Formula; System; Method; Remark; E_seg(Be) vs. slab center, negative means segregation is favored [eV per Be]
freestanding Hf0.5Zr0.5O2 membrane with (001) faces and 6 cation layers, derived from the polar oIII polymorph (Pca2_1); P ∥ c, Hf/Zr layer-ordered, 1×2 supercell, passivated by 2 OH⁻ on the +P face and 2 H⁺ on the −P face, 1 Be_Hf + 1 V_O per 53 Å², dopants in the top cation layer of the −P face; r2SCAN+rVV10; "this method missed its lab check; includes a lasting rearrangement of the host; the doped film is only metastable with the dopants in the middle; includes a rearrangement of a face with the dopants in the middle"; -1.971